Simulation summary

PBEsol on HSE06 geometries gives N in an interstitial position in 3C-silicon carbide in F-43m (3C polytype, charge +2, spin 1/2, about C2v symmetry, nucleus: Si with 4 C at 1.84 to 1.89 Å, 2.65 Å from the atom with the most spin, mean of 2 alike) a net spin on the atom (in its Voronoi cell) of 0.057 electrons.